DFT (r2SCAN) predicts that Li4Ta3NbO12 (space group R3) has an incompressibility of 129 GPa.
Boltzmann equation in r2SCAN, with Ag's mass set to 300 gives AgMg2InS4 (space group Pmn2_1) (temperature: 300, mass of: Ag, mass: 300.0) a coherence fraction κC/(κP + κC) at 300 K from r2SCAN BTE calculations with one element's mass modified of 6.29 %, a four-phonon scattering fraction for heat-carrying modes at 300 K from the Boltzmann transport equation with r2SCAN and an altered atomic mass for one element of 22.3 %, a κ-weighted median phonon MFP at 300 K with mass substitution on one element (Boltzmann transport, r2SCAN meta-GGA) of 48.6 nm, a BTE-calculated LTC along the a axis at 300 K using r2SCAN with one element assigned a different mass of 2.78 W/m·K, a κl,b (300 K, BTE, r2SCAN, mass substitution on one element) of 1.68 W/m·K and a c-axis lattice thermal conductivity at 300 K from the Boltzmann transport equation in r2SCAN with the atomic mass of one element altered of 2.03 W/m·K.
hybrid DFT (HSE06) gives HgZnSeS (space group R3m) a lattice thermal conductivity (LTC) along the highest-LTC direction, HSE06-BTE, 300 K of 3.79 W/m·K.
r2SCAN+rVV10 gives RbNbB2O6 (space group Pmn21) an incompressibility of 53 GPa.